Computed values

Calculations on CaNbVO6 (space group Cm) with DFT-HSE06 yield a ΔHf of -2.85 eV atom⁻¹.
Calculations on PbZn4Se3Te2 (space group #160) with N12 yield a ΔHf of -0.43 eV atom⁻¹.
With DFT-HSE06, we obtain for In3Al2P5 (space group R3m) a ΔHf of -0.47 eV atom⁻¹.
With DFT-PBEsol, we obtain for MgCd3S2TeSe (space group #8) a ΔHf of -0.70 eV atom⁻¹.
Calculations on SrAgZnGe2 (space group I-4m2) with AM05 (remark: doubtful: it includes the strain energy of another functional's geometry) yield a ΔHf of -0.38 eV atom⁻¹.
Calculations on YAsO2F2 (space group #115) with DFT-PBEsol yield a ΔHf of -2.57 eV atom⁻¹.
With DFT-HSE06, we obtain for NaCaCdBi (space group F-43m) a ΔHf of -0.49 eV atom⁻¹.
Calculations on BaPdN (space group #131) with DFT-PBEsol yield a ΔHf of -0.52 eV atom⁻¹.
With DFT-PBEsol, we obtain for Ba2LiCu (space group P4/mmm) a ΔHf of 0.06 eV atom⁻¹.
Calculations on Ba4SbBr5 (space group #71) with PET-OMat-S+D3(BJ) (machine-learned potential) yield a ΔHf of -2.13 eV atom⁻¹.
With DFT-PBEsol, we obtain for TaIrPtZn (space group #119) a ΔHf of -0.58 eV atom⁻¹.
Calculations on Sc2InN3 (space group #47) with DFT (LDA) (remark: doubtful: it includes the strain energy of another functional's geometry) yield a ΔHf of -1.56 eV atom⁻¹.
With HSE06+D3(BJ), we obtain for Ta3S2 (space group #139) a ΔHf of -0.88 eV atom⁻¹.
With DFT-HSE06, we obtain for WMoRuCu (space group #25) a ΔHf of 0.23 eV atom⁻¹.
Calculations on LiSr2BiO (space group #123) with DFT-r2SCAN yield a ΔHf of -1.75 eV atom⁻¹.
With MS0, we obtain for TiWMo2Si8 (space group #123) a ΔHf of -0.24 eV atom⁻¹.
With optB88-vdW, we obtain for InNbO4 (indium niobate) (space group #216) a ΔHf of -2.19 eV atom⁻¹.
With DFT-PBEsol, we obtain for CsZnInCl6 (space group #149) a ΔHf of -1.40 eV atom⁻¹.
Calculations on Sc2S3 (scandium sesquisulfide) (space group #164) with rev-vdW-DF2 yield a ΔHf of -2.05 eV atom⁻¹. When Sc2S3 (Fddd) is measured, the formation enthalpy is -1171.5 kJ/mol (298 K).
With DFT-PBEsol, we obtain for BaCa2Br6 (space group P-31m) a ΔHf of -2.23 eV atom⁻¹.
With DFT-PBEsol, we obtain for MgCdZn2Te2S2 (space group #3) a ΔHf of -0.65 eV atom⁻¹.
With DFT-r2SCAN, we obtain for NaFeI4 (space group #82) a ΔHf of -0.86 eV atom⁻¹.
With DFT-r2SCAN, we obtain for CaSb2HfO6 (space group #146) (remark: doubtful) a ΔHf of -2.44 eV atom⁻¹.
With SCAN, we obtain for HfRh2Cu (space group #123) (remark: doubtful: it includes the strain energy of another functional's geometry) a ΔHf of -0.73 eV atom⁻¹.
With DFT-r2SCAN, we obtain for K2PbSnAs2 (space group #156) a ΔHf of -0.49 eV atom⁻¹.
With MS1, we obtain for Nb2Rh4ZnHg (space group #65) a ΔHf of -0.44 eV atom⁻¹.
Calculations on InAl3N3Sb (space group #156) with LAK (remark: doubtful: it includes the strain energy of another functional's geometry) yield a ΔHf of -1.01 eV atom⁻¹.
Calculations on Si3CGe2 (space group #119) with r2SCAN+rVV10+SOC yield a ΔHf of 0.27 eV atom⁻¹.
With DFT-PBEsol, we obtain for BeMgCd2Te4 (space group P-42m) a ΔHf of -0.45 eV atom⁻¹.
Calculations on SrNb2O6 (strontium metaniobate) (space group #12) with AM05 (remark: doubtful: it includes the strain energy of another functional's geometry) yield a ΔHf of -2.93 eV atom⁻¹.
With r2SCAN-L, we obtain for Ti6Ru2ZnCd3 (space group #107) (remark: doubtful: it includes the strain energy of another functional's geometry) a ΔHf of -0.20 eV atom⁻¹.
Calculations on Mn2Al (space group #140) with rSCAN (remark: not the ground state; doubtful: it includes the strain energy of another functional's geometry) yield a ΔHf of 0.48 eV atom⁻¹.